{"compound": "reaction Rh(C2H4)2Cp(g) + AlCl3(g) + 2 H2(g) → RhAl(s) + CpH(g) + 2 C2H4(g) + 3 HCl(g)", "method": "optB88-vdW//rev-vdW-DF2", "remark": "this method missed its lab check, putting depositions too far uphill", "reaction energy from total electronic energies [eV]": 1.38, "Gibbs free energy of reaction at 200 °C and 1 bar partial pressure of each gas [eV]": -0.13, "Gibbs free energy of reaction at 300 °C and 1 bar partial pressure of each gas [eV]": -0.45, "Gibbs free energy of reaction at 400 °C and 1 bar partial pressure of each gas [eV]": -0.75}
{"compound": "reaction Co(Me-amd)2(g) + Si2H6(g) → CoSi2(s) + 2 CH3NC(CH3)NCH2(g) + 4 H2(g)", "system": "Me-amd: N,N'-dimethylacetamidinate", "method": "RPBE//rev-vdW-DF2", "remark": "this method missed its lab check, putting depositions too far uphill", "reaction energy from total electronic energies [eV]": -0.05, "Gibbs free energy of reaction at 200 °C and 1 bar partial pressure of each gas [eV]": -2.59, "Gibbs free energy of reaction at 300 °C and 1 bar partial pressure of each gas [eV]": -3.02, "Gibbs free energy of reaction at 400 °C and 1 bar partial pressure of each gas [eV]": -3.47}
{"compound": "reaction 4 Zn(C2H5)2(g) + 2 MoOCl3(g) → Mo(s) + MoO2Cl2(g) + 4 Zn(C2H5)Cl(g) + 4 C2H4(g) + 2 H2(g)", "method": "rev-vdW-DF2", "remark": "this method missed its lab check, putting depositions too far uphill", "reaction energy from total electronic energies [eV]": -0.20, "Gibbs free energy of reaction at 200 °C and 1 bar partial pressure of each gas [eV]": -3.68, "Gibbs free energy of reaction at 300 °C and 1 bar partial pressure of each gas [eV]": -4.29, "Gibbs free energy of reaction at 400 °C and 1 bar partial pressure of each gas [eV]": -4.89}
{"compound": "reaction Ni(dmap)2(g) + 2 SiH2I2(g) → NiSi2(s) + 2 CH3N(CH3)CH2C(CH3)O(g) + H2(g) + 4 HI(g)", "system": "dmap: 1-dimethylamino-2-propoxide", "method": "optB88-vdW//rev-vdW-DF2", "remark": "this method missed its lab check, putting depositions too far uphill", "reaction energy from total electronic energies [eV]": 2.74, "Gibbs free energy of reaction at 200 °C and 1 bar partial pressure of each gas [eV]": -0.73, "Gibbs free energy of reaction at 300 °C and 1 bar partial pressure of each gas [eV]": -1.35, "Gibbs free energy of reaction at 400 °C and 1 bar partial pressure of each gas [eV]": -1.97}
{"compound": "reaction Ru(dmbd)(CO)3(g) + 15 O3(g) → Ru(s) + 9 CO2(g) + 5 H2(g) + 15 O2(g)", "system": "dmbd: 2,3-dimethylbutadiene", "method": "optB88-vdW//rev-vdW-DF2", "remark": "this method missed its lab check, putting depositions too far uphill", "reaction energy from total electronic energies [eV]": -50.25, "Gibbs free energy of reaction at 200 °C and 1 bar partial pressure of each gas [eV]": -59.01, "Gibbs free energy of reaction at 300 °C and 1 bar partial pressure of each gas [eV]": -60.71, "Gibbs free energy of reaction at 400 °C and 1 bar partial pressure of each gas [eV]": -62.39}
{"compound": "reaction 8 AlH3(N(CH3)3)(g) + TaBr5(g) → Al3Ta(s) + 5 AlH2Br(g) + 8 N(CH3)3(g) + 7 H2(g)", "method": "RPBE//rev-vdW-DF2", "remark": "this method missed its lab check, putting depositions too far uphill", "reaction energy from total electronic energies [eV]": -0.23, "Gibbs free energy of reaction at 200 °C and 1 bar partial pressure of each gas [eV]": -7.94, "Gibbs free energy of reaction at 300 °C and 1 bar partial pressure of each gas [eV]": -9.39, "Gibbs free energy of reaction at 400 °C and 1 bar partial pressure of each gas [eV]": -10.85}
{"compound": "the reaction 19/3 AlI3(g) + 5 NiCl2(g) → Ni5Al3(s) + 10/3 AlCl3(g) + 19/2 I2(g)", "method": "RPBE//rev-vdW-DF2", "remark": "this method missed its lab check, putting depositions too far uphill", "reaction energy from total electronic energies [eV]": -1.14, "Gibbs free energy of reaction at 200 °C and 1 bar partial pressure of each gas [eV]": -0.69, "Gibbs free energy of reaction at 300 °C and 1 bar partial pressure of each gas [eV]": -0.59, "Gibbs free energy of reaction at 400 °C and 1 bar partial pressure of each gas [eV]": -0.49}
{"compound": "reaction 6 Mo(s) + AlH3(N(CH3)3)(g) → 3 Mo2C(s) + AlN(s) + 6 H2(g)", "method": "r²SCAN+rVV10//rev-vdW-DF2", "remark": "this method missed its lab check, putting depositions too far uphill", "reaction energy from total electronic energies [eV]": -3.14, "Gibbs free energy of reaction at 200 °C and 1 bar partial pressure of each gas [eV]": -6.81, "Gibbs free energy of reaction at 300 °C and 1 bar partial pressure of each gas [eV]": -7.36, "Gibbs free energy of reaction at 400 °C and 1 bar partial pressure of each gas [eV]": -7.92}
{"compound": "RhF6 (g) + 3 HCOOH (g) = Rh (s) + 3 CO2 (g) + 6 HF (g)", "method": "optB88-vdW//rev-vdW-DF2", "remark": "this method missed its lab check, putting depositions too far uphill", "reaction energy from total electronic energies [eV]": -7.04, "Gibbs free energy of reaction at 200 °C and 1 bar partial pressure of each gas [eV]": -10.38, "Gibbs free energy of reaction at 300 °C and 1 bar partial pressure of each gas [eV]": -11.04, "Gibbs free energy of reaction at 400 °C and 1 bar partial pressure of each gas [eV]": -11.69}
{"compound": "the reaction IrCl(CO)3(g) + 1/4 N2H4(g) → Ir(s) + 3 CO(g) + 1/4 N2(g) + HCl(g)", "method": "optB88-vdW//rev-vdW-DF2", "remark": "this method missed its lab check, putting depositions too far uphill", "reaction energy from total electronic energies [eV]": 1.89, "Gibbs free energy of reaction at 200 °C and 1 bar partial pressure of each gas [eV]": -0.31, "Gibbs free energy of reaction at 300 °C and 1 bar partial pressure of each gas [eV]": -0.71, "Gibbs free energy of reaction at 400 °C and 1 bar partial pressure of each gas [eV]": -1.10}
{"compound": "reaction 2 MoSi2(s) + MoH2Cp2(g) → 3 MoC(s) + 4 SiC(s) + 3 CH4(g)", "method": "optB88-vdW//rev-vdW-DF2", "remark": "this method missed its lab check, putting depositions too far uphill", "reaction energy from total electronic energies [eV]": -6.06, "Gibbs free energy of reaction at 200 °C and 1 bar partial pressure of each gas [eV]": -7.18, "Gibbs free energy of reaction at 300 °C and 1 bar partial pressure of each gas [eV]": -7.37, "Gibbs free energy of reaction at 400 °C and 1 bar partial pressure of each gas [eV]": -7.57}
{"compound": "reaction Ru(tmm)(CO)3(g) + 1/3 Si3H8(g) → RuSi(s) + 2 C2H4(g) + 3 CO(g) + 1/3 H2(g)", "system": "tmm: trimethylenemethane", "method": "optB88-vdW//rev-vdW-DF2", "remark": "this method missed its lab check, putting depositions too far uphill", "reaction energy from total electronic energies [eV]": 1.37, "Gibbs free energy of reaction at 200 °C and 1 bar partial pressure of each gas [eV]": -1.49, "Gibbs free energy of reaction at 300 °C and 1 bar partial pressure of each gas [eV]": -2.06, "Gibbs free energy of reaction at 400 °C and 1 bar partial pressure of each gas [eV]": -2.62}